[HSE06+SOC] HfMo2O8 in P-3m1, n-type conduction: largest ratio of power factor to scattering time at 300 K = 9.7 ×10¹⁰ W/(m K² s), largest ratio of power factor to scattering time at 600 K = 28 ×10¹⁰ W/(m K² s), largest ratio of power factor to scattering time at 900 K = 44 ×10¹⁰ W/(m K² s)
[r2SCAN+U] F2V in P4_2/mnm, for T = 300 K: cubic anharmonicity of the forces at classical thermal amplitudes as a percentage of the harmonic term = 21, Γ_4ph as a percentage of Γ_total for heat-carrying phonons = 13, percentage of lattice thermal conductivity from wave-like tunnelling = 2
[HSE06+SOC] 1:2 ordered perovskite Ba3O9Ta2Zn, n-type conduction: thermopower at 600 K for a doping level of 1e+18 cm⁻³ = -615 μV K⁻¹, thermopower at 600 K for a doping level of 1e+19 cm⁻³ = -419 μV K⁻¹, thermopower at 600 K for a doping level of 1e+20 cm⁻³ = -241 μV K⁻¹, thermopower at 600 K for a doping level of 1e+21 cm⁻³ = -126 μV K⁻¹
[r2SCAN meta-GGA] Ge3N4 in P31c, at 300 K: median mean free path Λ of thermal energy carriers = 350 nm, thermal-conductivity-weighted median phonon group velocity = 4.0 km/s, τ_median of heat-conducting phonons = 74 ps
[r2SCAN meta-GGA] HoRe2 in P6_3/mmc (remark: without LO-TO splitting): top zone-centre optical mode = 222 1/cm
[r2SCAN meta-GGA] NbO-type NW: maximum phonon energy = 100 meV
[r2SCAN+rVV10] antifluorite ORb2: maximum phonon wavenumber = 314 1/cm, highest long-wavelength LO phonon frequency ωLO = 314 1/cm, ⟨ωph⟩ = 130 1/cm, Debye temp. (from avg. phonon frequency) = 249 K, width of the widest forbidden frequency range between phonon bands = 23 1/cm, vibrational energy at 0 K = 24.1 meV/atom
[r2SCAN+SOC] Ag2Cr2O7 in P-1, holes (remark: The undoped crystal's own electrons and holes change the coefficient by 10 μV/K or more up to 10¹⁸ per cm³ at 900 K, and the second set's often at heavier doping and lower temperature too. Those values hang on the gap, and on giving electrons and holes the same relaxation time. r2SCAN usually makes a gap too narrow. HSE06 gives these bands a gap of 2.42 eV): largest ratio of power factor to scattering time at 300 K = 9.9 ×10¹⁰ W/(m K² s), largest ratio of power factor to scattering time at 600 K = 13 ×10¹⁰ W/(m K² s), largest ratio of power factor to scattering time at 900 K = 15 ×10¹⁰ W/(m K² s)
[HSE06 hybrid DFT] Ca4O6Pd in R-3c, Pd 3d5/2 core electrons: binding energy relative to the valence band maximum = 335.75 eV
[r2SCAN meta-GGA] LaBS3 in Pna21: shortest B–S bond length = 1.80 Å, shortest La–S bond length = 2.92 Å
[r2SCAN meta-GGA] B2MgO6Sr2 in C2/m, for T = 600 K: lattice thermal conductivity along the a axis = 2.6 W/(m K), lattice thermal conductivity along [010] = 2.7 W/(m K), lattice thermal conductivity κl in the c direction = 2.0 W/(m K)
[r2SCAN+rVV10] MnSSe in R3m: first moment of the normalized manganese partial phonon density of states = 220 1/cm, first moment of the normalized selenium partial phonon density of states = 152 1/cm, first moment of the normalized sulfur partial phonon density of states = 249 1/cm
[r2SCAN meta-GGA] AlBaFO4Sr2 in I4/mcm, for T = 600 K: median mean free path Λ of thermal energy carriers = 6.2 nm, thermal-conductivity-weighted median phonon group velocity = 2.8 km/s, τ_median of heat-conducting phonons = 2.5 ps
[r2SCAN meta-GGA] RbY3F10 in Fm-3m, at 300 K: cubic anharmonicity of the forces at classical thermal amplitudes as a percentage of the harmonic term = 18, Γ_4ph as a percentage of Γ_total for heat-carrying phonons = 7, percentage of lattice thermal conductivity from wave-like tunnelling = 14
[r2SCAN+rVV10] K2Se2 in P-62m: vibrational Helmholtz energy A_vib at 50 K = 19 meV/atom, vibrational Helmholtz energy A_vib at 100 K = 12 meV/atom, vibrational Helmholtz energy A_vib at 200 K = -16 meV/atom, vibrational Helmholtz energy A_vib at 298 K = -56 meV/atom, vibrational Helmholtz energy A_vib at 600 K = -223 meV/atom, vibrational Helmholtz energy A_vib at 1000 K = -505 meV/atom
[r2SCAN meta-GGA] Ca2S4Zr in Pbam: static k value = 36.6